Calculated properties

1. Mg on W sites at the (211) twin boundary in C11b WSi2, substituting on the most open W site, one solute atom per 0.85 nm²: r²SCAN (remark: not checked against measurements) segregation energy from a substitutional site in bulk WSi2 (negative if bound) -0.61 eV